bare (100)-oriented silicon surface with asymmetric dimers in a primitive (2×2) pattern, surface Si atom (bonded to 3 Si, and to Hf of the adsorbate; 0.2 Å below the adsorbate-free surface's top heavy atom; one of 2 alike) beside reacted HfCl4 (split into Cl2Hf (on Si) and 2 × Cl (on Si)), coverage 0.85 per nm² by r2SCAN on r2SCAN+rVV10 geometries (remark: other products may be lower) -> Bader charge of Si (ground state) -0.29 e, Bader charge of Si (with the core hole, counting its charge) -1.30 e, range of the initial-state Si 2p3/2 shifts over the like atoms (highest less lowest) 0.09 eV
low-cristobalite SiO2 (101) facet terminated by single silanols at 4.9/nm², surface Si atom (bonded to 4 O, and to C of the adsorbate; 1.6 Å below the adsorbate-free surface's top heavy atom) beside intact adsorbed CH2, coverage 0.61 per nm² by r2SCAN on r2SCAN+rVV10 geometries (remark: at best metastable, as a reacted form is lower) -> Bader charge of Si (ground state) 3.18 e, Bader charge of Si (with the core hole, counting its charge) 3.19 e